Relaxed structures from a DFT study of Zn on Al's site next to Zr on Al's site in AlN (P63mc)

They can include metastable forms, forms that only their symmetry keeps from distorting, and reference structures, such as a clean host or a free molecule. Many lattices were held, and may come from another functional. Learned potentials proposed many of the starting structures, and made any amorphous part.

A supercell with the defect (78 Al, 80 N, 1 Zn and 1 Zr atoms), relaxed in r2SCAN:
160
Lattice="-12.4285 0 0 6.2142 -5.3817 9.9579 -1.5536 13.4542 0" pbc="T T T"
Al -12.42 1.801 0.002
Al -9.323 1.8 0
Al -3.111 1.799 0.003
Al -7.76 4.491 0.011
Al -1.557 4.486 -0.001
Al -12.427 7.169 0.001
Al -9.315 7.167 0.011
Al -6.214 7.176 0.007
Al -3.112 7.16 0
Al -1.564 9.824 0.038
Al -4.66 9.869 0.001
Zn -12.39 12.58 0.046
Al -9.321 12.55 0.001
Al -6.223 12.562 0.009
Al -3.145 12.57 0.041
N -7.768 -0.9 1.903
N -4.662 -0.897 1.904
N -1.564 -0.891 1.922
N -9.322 1.792 1.902
N -6.214 1.786 1.897
N -3.106 1.793 1.901
N -0.003 1.796 1.904
N -10.878 4.481 1.897
N -7.764 4.489 1.922
N -4.657 4.478 1.894
N -1.554 4.484 1.898
N -9.316 7.17 1.921
N -6.214 7.175 1.917
N -3.105 7.172 1.895
N 0 7.176 1.897
N -10.878 9.865 1.899
N -7.768 9.87 1.894
N -4.655 9.871 1.896
N -1.556 9.853 1.92
N -10.878 -0.898 2.05
Al -10.879 0.894 2.506
Al -7.773 0.892 2.487
Al -4.659 0.895 2.49
Al -1.55 0.901 2.501
Al -9.329 3.579 2.479
Al -6.205 3.576 2.477
Al -3.103 3.585 2.488
Al -0.003 3.585 2.49
Al -10.883 6.271 2.478
Al -7.763 6.279 2.51
Al -4.651 6.27 2.476
Al -1.552 6.276 2.484
Al -9.324 8.981 2.475
Al -6.212 8.983 2.475
Al -3.109 8.965 2.494
Al 0.004 8.97 2.496
Al -10.88 11.662 2.505
Al -7.771 11.665 2.489
Al -4.664 11.664 2.499
Al -1.554 11.66 2.504
N -9.31 -1.796 4.409
N -6.21 -1.789 4.389
N -3.106 -1.786 4.39
N -0.017 -1.802 4.41
N -7.767 0.896 4.391
N -4.654 0.893 4.389
N -1.552 0.902 4.398
N 1.547 0.912 4.41
N -9.333 3.579 4.378
N -6.199 3.571 4.372
N -3.102 3.585 4.388
N -0.002 3.591 4.393
N -4.64 6.269 4.368
N -1.549 6.274 4.379
N 1.541 6.272 4.375
N -9.323 8.986 4.371
N -6.207 8.993 4.368
N -3.107 8.967 4.386
N 0.002 8.969 4.395
N -7.76 6.281 4.461
Al -7.764 4.43 4.924
Al -9.363 7.203 4.924
Al -6.157 7.209 4.925
Al -7.766 -0.899 4.983
Al -4.657 -0.899 4.983
Al -1.554 -0.892 4.988
Al 1.548 -0.897 4.957
Al -9.326 1.783 4.981
Al -6.208 1.778 4.975
Al -3.105 1.792 4.983
Al -0.002 1.799 4.989
Al -4.654 4.478 4.967
Al -1.553 4.486 4.98
Al 1.551 4.482 4.974
Al -3.092 7.176 4.968
Al -0.008 7.177 4.975
Al -7.767 9.874 4.966
Al -4.648 9.881 4.973
Al -1.556 9.866 4.985
Al 1.549 9.875 4.981
N -7.764 4.32 6.822
N -6.05 7.271 6.814
N 2.974 7.257 6.823
N -6.217 -3.593 6.863
N -3.07 -3.55 6.862
N 0.002 -3.584 6.883
N 3.087 -3.565 6.879
N -7.765 -0.903 6.881
N -4.654 -0.907 6.884
N -1.548 -0.881 6.886
N 1.544 -0.897 6.872
N -6.199 1.755 6.875
N -3.106 1.792 6.883
N -0.002 1.802 6.889
N 3.098 1.76 6.88
N -4.664 4.478 6.864
N -1.554 4.486 6.883
N 1.561 4.489 6.882
N -3.067 7.187 6.856
N -0.021 7.182 6.871
Zr -7.748 6.287 7.416
Al -6.212 -1.794 7.472
Al -3.089 -1.778 7.48
Al -0.002 -1.792 7.467
Al 3.096 -1.778 7.463
Al -7.765 0.883 7.469
Al -4.647 0.879 7.476
Al -1.551 0.903 7.479
Al 1.54 0.883 7.468
Al -6.177 3.525 7.471
Al 3.078 3.527 7.478
Al -3.105 3.582 7.476
Al -0.004 3.588 7.476
Al -4.577 6.278 7.472
Al -1.551 6.281 7.476
Al 1.494 6.283 7.479
Al -6.168 9.045 7.473
Al -3.099 8.974 7.468
Al -0.007 8.976 7.47
Al 3.077 9.031 7.474
N -4.66 -4.365 9.323
N -4.561 6.218 9.321
N -1.553 -4.486 9.366
N 1.554 -4.483 9.369
N 4.658 -4.483 9.367
N -6.225 -1.78 9.368
N -3.091 -1.775 9.379
N -0.001 -1.795 9.373
N 3.105 -1.791 9.365
N -4.656 0.894 9.376
N -1.547 0.899 9.38
N 1.546 0.89 9.372
N 4.66 0.897 9.368
N -6.217 3.581 9.363
N -3.1 3.567 9.374
N 0.002 3.588 9.375
N 3.096 3.565 9.368
N 4.546 6.211 9.423
N -1.54 6.28 9.37
N 1.535 6.283 9.369
Al -0.004 -3.592 9.955
Al -4.661 -0.904 9.956
Al 1.552 -0.903 9.955
Al -4.653 4.487 9.955
Al -1.557 4.488 9.954
